{"compound": "wurtzite CoO(0001) with 5.7 bridging OH per nm² (a model of cobalt's native oxide) versus amorphous SiO2 with 4.1 OH per nm²", "system": "initial uptake of Mo(C6H6)2 with no inhibitor, precursor at 10 Pa", "method": "transition-state theory on optB88-vdW//r2SCAN+rVV10 (no better than guessing on published processes)", "remark": "r2SCAN+rVV10 missed its lab check on sticking probabilities; first steps on ideal surfaces, not a film's selectivity; one patch of a glass that a learned potential made; the limits are for a further step that takes 1 s or no time; the slab has a lower form; this approach missed its lab check on selectivity; this method nearly closes the oxide's gap; uptake on SiO2 may be too low; uptake on oxidised Co may be too low", "lower limit of log10 of the uptake rate on oxidised Co over that on SiO2 (150 °C)": -3.7, "lower limit of log10 of the uptake rate on oxidised Co over that on SiO2 (250 °C)": -3.2, "lower limit of log10 of the uptake rate on oxidised Co over that on SiO2 (350 °C)": -2.7, "upper limit of log10 of the uptake rate on oxidised Co over that on SiO2 (150 °C)": -0.3, "upper limit of log10 of the uptake rate on oxidised Co over that on SiO2 (250 °C)": 2.5, "upper limit of log10 of the uptake rate on oxidised Co over that on SiO2 (350 °C)": 4.4}